Computed values

sapphire (Al2O3), Cl at the O position neighboring Zn at the Al position (Cl_{O}–Zn_{Al}), charge +1, spin 1/2, about C1 symmetry, nucleus: O with 3 Al at 1.87 to 2.03 Å, with the most spin by HSE06 -> integrated p spin density inside the atomic PAW sphere 0.612 electrons
Ga-Zn-O in the amorphous phase (Ga:Zn at. ratio 2:1), O atom (bonded to 2 Ga and 2 Zn at 1.85 to 2.27 Å), quenched structure 5, no defects by LAK on r2SCAN geometries (remark: such values missed their lab check; a learned potential made the glass) -> oxygen-17 quadrupolar coupling C_Q -3.18 MHz
a-InGaZnO4 with 6.9 surface OH sites per nm², band of the Si-O stretch of O bonded to Ga and Si (mixed with the Ga-O stretch of O bonded to Ga and Si; 2 modes per cell) at the reacting site after the step O-H* + O-SiMe2(NMe2)* → (O)2SiMe2* + HNMe2 (earlier: SiMe2(NMe2)2 binds at O-H and loses NMe2 as HNMe2), in-plane cell area of 1.2 nm² by rev-vdW-DF2 (remark: such values missed their lab check in r2SCAN+rVV10; one small patch, and a learned potential made the glass; the product may have lower forms) -> intensity-weighted band centre (harmonic) 912 cm^-1
short-circuited CoAl(110)/ZrO2(001)/CoAl(110) capacitor with a ferroelectric Pca2_1 film, 8 cation planes thick, CsCl-type CoAl strained to fit the film, abrupt single-domain model, polarization counted from cubic fluorite, polarized from bottom to top, with one O moved from the film's outermost layer into the electrode at the top interface, one per 80 Å², neutral cell, planes counted from the interface that the polarization points away from by r2SCAN+rVV10 (remark: not checked against measurements; the electrode is strained by up to 6.5%) -> mean net Bader charge on the cations of cation layer 7 2.67 e, mean net Bader charge on the cations of cation layer 8 2.32 e
cubic BAs (F-43m), interstitial Mn by DD-RSH-CAM -> minimum Mn–B interatomic distance in charge state +2 2.15 Å, minimum Mn–B interatomic distance in charge state +1 2.11 Å, minimum Mn–B interatomic distance in charge state 0 2.07 Å
all-amorphous HfO2-on-In3GaZn2O8 stack, O atom (bonded to 1 H at 0.97 Å and 2 Hf at 2.18 to 2.25 Å; bonded to the added H; 1.1 Å into the amorphous HfO2 from the interface) at an O vacancy with added 2 H (charge +4; 0.3 Å into the amorphous In3GaZn2O8 from the interface) in a stack by HSE06 ΔSCF (remark: atoms' shifts narrowly missed their lab check; one small model of the interface; includes a wider rearrangement of the stack; the passivant doesn't stay bonded at the defect) -> ΔBE (O 1s, same atom, with defect minus without) 2.78 eV
monoclinic ZrO2, Ir at the Zr position (Ir_{Zr}), charge +3, spin 2, about C1 symmetry, nucleus: O with 1 Ir at 1.92 Å and 2 Zr at 2.15 to 2.16 Å, 1.92 Å from the atom with the most spin by DD-PBE0 on HSE06 geometries -> a_iso(¹⁷O) -2.92 MHz, anisotropic ¹⁷O hyperfine coupling constant b (A∥ = a + 2b) -4.93 MHz, CQ(¹⁷O) -4.96 MHz, Voronoi spin population of the atom 0.148 electrons
gaseous GaCl2, name: gallium dichloride by binary-encounter-Bethe (BEB) theory on G0W0 levels//ωB97X-D3(BJ) (remark: this method missed its lab check) -> maximum total electron ionization cross section σ_max 9.76 Å²
α-cristobalite SiO2(101) with 4.9 single Si-OH groups per nm², reaction O-Mn(EtCp)* + H2 → O-MnH* + EtCpH (co-reactant's ligand exchange; following O-H* + Mn(EtCp)2 → O-Mn(EtCp)* + EtCpH; the grafted Mn is bonded to one O and one OH of the surface), A = 1.63 nm² per surface cell by transition-state theory on RPBE//r2SCAN+rVV10 (remark: r2SCAN+rVV10 missed its lab check on barriers) -> base-10 logarithm of the per-site rate (s⁻¹, per free site) of barrier crossing from the gas at 1 Torr and 100 °C -11.4, base-10 logarithm of the per-site rate (s⁻¹, per free site) of barrier crossing from the gas at 1 Torr and 200 °C -8.2, base-10 logarithm of the per-site rate (s⁻¹, per free site) of barrier crossing from the gas at 1 Torr and 300 °C -6.1, base-10 logarithm of the per-site rate (s⁻¹, per free site) of barrier crossing from the gas at 1 Torr and 400 °C -4.6
the reaction CH3CH2OH* + Cl* → CH3CH2O* + HCl* on Ru(0001) precovered with 5.9 Cl per nm², 1.02 nm² cell by harmonic transition-state theory on r2SCAN+rVV10//rev-vdW-DF2 (remark: the same calculation in rev-vdW-DF2 missed its lab check on clean surfaces' barriers) -> common logarithm of the rate constant of the forward reaction in s⁻¹ per site, at 200 °C and unit coverages -5.9, common logarithm of the rate constant of the forward reaction in s⁻¹ per site, at 300 °C and unit coverages -2.7, common logarithm of the rate constant of the forward reaction in s⁻¹ per site, at 400 °C and unit coverages -0.5, log10 of the reverse rate constant in s⁻¹ at 300 °C, per site at unit coverages 5.9
β-Si3N4, C at the N position neighboring a missing N atom (C_{N}–v_{N}), on N bonded to 3 Si at 1.73 Å on average and N bonded to 3 Si at 1.74 Å on average, magnetization 1 μB per cell at charge -1 and 0 μB per cell at charge -2, not the lowest-energy form at charge -2 by HSE06 (remark: the pair isn't bound at some charges; such barriers missed their lab check, and real ones can be far lower) -> classical activation energy for electron capture at charge -1, from the CC diagram 0.25 eV, Marcus barrier for electron capture in charge state -1 0.16 eV, activation barrier for capture of a hole at charge -2, Marcus model 1.81 eV
hexagonal Pd2 Si1 (#189), B at an interstitial site (B_{i}), energetically preferred site, B with 2 Si and 3 Pd neighbors by r²SCAN -> d_min(B-Si) 2.10 Å, d_min(B-Pd) 2.15 Å, distance from B to the nearest ideal Si lattice site 1.75 Å